First-principles data

formula & symmetry & system & theory & result \\
\hline
Ag$_3$Cu$_3$AlSn & Pm, No. 6 & +3.6% equibiaxial strain in (001) & PBE+D3(BJ) & near-Fermi-level density of states (DOS, window half-width ≈ 0.2 eV) 0.291 states/eV per atom \\
TaWSSe3 & P3m1 & - & r2SCAN+rVV10 & near-Fermi-level density of states (DOS, window half-width ≈ 0.2 eV) 0.404 states/eV per atom \\
PtIrAl & P3m1 & - & r2SCAN+rVV10 & near-Fermi-level density of states (DOS, window half-width ≈ 0.2 eV) 0.345 states/eV per atom; average v$_F$ 7.574 10⁵ m/s \\
L10 NiCu & P4/mmm, No. 123 & +4.5% (100) biaxial strain, out-of-plane dimension fixed & LDA & average v$_F$ 2.773 10⁵ m/s; E$_{strain}$ 58.91 meV per atom; avg. in-plane stress (+ = tension) 17.36 GPa \\
alpha-cristobalite-like CO$_2$ & - & -3.6% (001) biaxial strain, out-of-plane dimension fixed & LDA & conduction-band effective mass 0.83 m₀ \\
Pb$_3$SiGe$_4$ & P-43m, No. 215 & - & PBE & heat of formation 0.2 eV per atom \\
calcite-type GaBO$_3$ & - & - & PBE & average high-frequency dielectric constant 3.721; zero-frequency electronic refractive index (directional average) 1.929; optical birefringence (extraordinary minus ordinary) -0.110 \\
Na$_2$WSe$_4$ & Fd-3m, No. 227 & - & HSE06@PBE & calculated band-gap energy 2.1 eV \\